DFT results

We ran r2SCAN meta-GGA on HfY₃N₄ (Cmmm) and found that its volume is 13.7 Å³ per atom.

When the (001) surface of SrPb2O3 (Pnma) is calculated with r2SCAN meta-GGA, the specific surface energy is 0.34 J/m2.

When olivine-type Mg₂SiSe₄ is calculated with r2SCAN meta-GGA, the density is 3.97 g/cm³, the energy above the convex hull of competing phases is -18 meV per atom and the E_coh is 3.69 eV atom⁻¹.

We ran r²SCAN+U on a neutral vacancy on the oxygen sublattice in ilmenite-type TiMnO₃ and found that its M_tot(with vacancy) − M_tot(pristine) is 0.00 μB.

When Zn₁₂Ca (I4/mmm) is calculated with a learned potential, harmonic, on a structure that the potential relaxed and DFT didn't, the wavenumber of the lowest-lying q = 0 optical phonon computed with an ML potential (negative for an unstable mode) is 68 1/cm, the maximum phonon frequency at Γ from a machine-learned interatomic potential (no NAC) is 248 1/cm, the lowest phonon frequency at cell-doubling wavevectors from a machine-learning potential (negative if imaginary) is 47 1/cm, the frequency of the most unstable phonon mode with a machine-learned interatomic potential (negative, or 0 if all modes are stable) is 0 1/cm, the highest phonon frequency from a machine-learned interatomic potential is 265 1/cm and the average vibrational frequency calculated with a machine-learned force field is 129 1/cm.

We ran r2SCAN meta-GGA on MgB₄ (Pnma) and found that its total magnetic moment per atom is 0.00 μB/atom.

When the (0 1 1) orthorhombic Fe₃B surface (Pnma) (slab: large) is calculated with r2SCAN meta-GGA, the ΔE_O* (r2SCAN) is -0.879 eV.

We ran r²SCAN+U+rVV10 on FeZnSi₂O₆ (C2/c) and found that its total magnetic moment per atom is 0.00 μB/atom.

When BiSc₄Se₂ (Cmcm) is calculated with r2SCAN meta-GGA, the K0 is 78 GPa.

We ran the study of a defect (r²SCAN, along one configuration coordinate) on a vanadium dopant on a gallium site in Ga₂Ag₂SeS₃ (C2) and found that its full width at half height of the defect luminescence band at 300 K is 0.26 eV and its Huang-Rhys factor of the defect is 5.6.

When Te₂O₅ (P2₁) is calculated with derived from HSE06, and from the study of self-trapping (r²SCAN, with the carrier's self-interaction removed), with any spin-orbit correction, the calculated band gap (including any spin-orbit correction) minus the self-trapped hole level depth is 1.52 eV.

We ran r2SCAN meta-GGA on the (0 0 1) GaPd₄Ge surface (Pnma) and found that its specific surface energy is 1.36 J/m2.